DFT results

Compound & Symmetry & Functional & Volume [Å³/atom] \\
\hline
GaLiCs2As2 & Ibam & HSE06+D3 & 26.9 \\
SnSeS & R3m & vdW-DF-cx & 24.8 \\